Calculated properties

When Sm<sub>2</sub>Cr<sub>2</sub>C<sub>3</sub> (C2/m, No. 12) is calculated with r²SCAN, the average volume of samarium atoms by Bader partitioning is 17.9 Å³, the average volume of chromium atoms by Bader partitioning is 10.7 Å³ and the average volume of carbon atoms by Bader partitioning is 13.9 Å³.
When Ru<sub>3</sub>(CO)<sub>6</sub>Cl<sub>6</sub>·8H<sub>2</sub>O (P-1, No. 2) is calculated with r²SCAN+rVV10, the number of electrons in occupied 4d states per Ru atom is 6.8, the centroid of the occupied Ru 4d PDOS (E<sub>VBM</sub> = 0) is -4.21 eV, the number of electrons in occupied 1s states per H atom is 0.4, the centroid of the occupied H 1s PDOS (E<sub>VBM</sub> = 0) is -9.95 eV, the number of electrons in occupied 2p states per C atom is 2.0 and the centroid of the occupied C 2p PDOS (E<sub>VBM</sub> = 0) is -8.68 eV.
When AgCdCr<sub>4</sub>Se<sub>8</sub> (F-43m, No. 216) is calculated with r²SCAN (remark: metallic, and in good metals electrons carry most of the heat), the K/G is 3.91, the compressional wave velocity is 4.11 km s⁻¹, the transverse sound velocity is 1.80 km s⁻¹, the Debye-averaged speed of sound is 2.03 km s⁻¹, the Θ<sub>D</sub> is 215 K and the minimal lattice thermal conductivity (k<sub>min</sub>) is 0.54 W/mK.
We ran r²SCAN on Ta<sub>4</sub>W<sub>2</sub>Mo<sub>3</sub> (P-3m1, No. 164) and found that its distance between the nearest tungsten and molybdenum atoms is 2.69 Å and its distance between the nearest tantalum and molybdenum atoms is 2.75 Å.